Calculated properties

Task: estimate the DFT-r2SCAN result for Ti2TaN2 [P-1].
Answer: formation energy -1.56 eV per atom

Task: estimate the r2SCAN+rVV10 result for the iron aluminum antimonide Fe<sub>2</sub>AlSb [P-6m2].
Answer: density 6.56 g/cm³, energy above competing phases 189 meV/atom, cohesive energy 4.07 eV/atom and states at Fermi level 0.51 per eV per atom

Q: What does r2SCAN+rVV10 give for CMgO<sub>5</sub>Si [P1]?
A: The theoretical least direct gap is 5.89 eV.

Q: What does DFT-r2SCAN give for MnGeO3 [P63/mmc]?
A: The magnetic moment is 0.00 μB per atom.

Q: What does DFT-r2SCAN give for the (100) face of lanthanum rhodium silicide LaRh<sub>4</sub>Si<sub>4</sub> [I4/m]?
A: The surface energy is 0.82 J/m².

Q: What does DFT-r2SCAN give for the yttrium boride Y<sub>5</sub>B [Pmmn]?
A: The formation energy is -0.14 eV per atom.

Q: What does r2SCAN+rVV10 give for B<sub>2</sub>C<sub>2</sub>Mg [Pnnm]?
A: The shear modulus is 129 GPa and the Young's modulus is 301 GPa.

Task: estimate the r2SCAN+rVV10 result for the gallium tin oxide Ga<sub>4</sub>SnO<sub>8</sub> [P2/m].
Answer: formation energy -2.03 eV per atom

Q: What does PET-MAD, harmonic, on a structure that the potential relaxed and DFT didn't give for the lanthanum molybdenum arsenide La<sub>3</sub>MoAs<sub>5</sub> [P2<sub>1</sub>/c]?
A: The lowest optical phonon at Γ (negative if imaginary) by a learned potential is 11 cm⁻¹, the highest phonon at Γ without the LO shift by a learned potential is 312 cm⁻¹, the lowest phonon among the waves that double the cell (negative if imaginary) by a learned potential is 4 cm⁻¹, the most imaginary phonon (negative, or 0 if there is none) by a learned potential is 0 cm⁻¹, the top of the phonon spectrum by a learned potential is 312 cm⁻¹ and the mean phonon frequency by a learned potential is 140 cm⁻¹.

Q: What does r2SCAN+U give for Li<sub>4</sub>Nb<sub>2</sub>Ni<sub>3</sub>O<sub>16</sub>Pd<sub>3</sub> [Cm]?
A: The bulk modulus is 140 GPa.

Task: estimate the r2SCAN+rVV10 result for Ru2P2S [P21/c].
Answer: formation energy -0.61 eV per atom

Q: What does r2SCAN+rVV10 give for Ca<sub>5</sub>GeP<sub>2</sub> [C2/c]?
A: The theoretical band gap is 0.32 eV.

Task: estimate the r2SCAN+rVV10 result for the rhodium vanadium sulfide RhVS<sub>4</sub> [P2/c].
Answer: volume 18.3 Å³ per atom

Task: estimate the r2SCAN+U result for CoO (cobaltous oxide) [Fm-3m].
Answer: shear modulus 79 GPa and Young's modulus 210 GPa
Measurements on CoO (cubic, Fm-3m) find a Young's modulus of 186 GPa (polycrystal, 293 K, isotropic average from single-crystal data). Measurements on CoO (rock salt, Fm-3m) find a shear modulus of 69.5 GPa (single crystal, 295 K, Hill average from single-crystal constants, ultrasonic pulse).

Q: What does DFT-r2SCAN give for the tungsten germanide W<sub>5</sub>Ge<sub>4</sub> [P2<sub>1</sub>/m] (no spin)?
A: The volume is 19.1 Å³ per atom.

Q: What does DFT-r2SCAN give for the copper silicide CuSi<sub>3</sub> [R-3m]?
A: The density is 3.40 g/cm³, the energy above competing phases is 66 meV/atom, the cohesive energy is 4.43 eV/atom and the states at Fermi level is 0.19 per eV per atom.